At the PET-MAD-S 1.6 (machine-learned potential) level, TaAl5 [P4/mmm, tetragonal] shows a volume of 16.2 Å³ per atom.
According to rev-vdW-DF2, Cs2LiAuF6 [I4/mmm, tetragonal] (+2.25% [110]/[001] shear strain) has a theoretical smallest direct gap of 1.968 eV.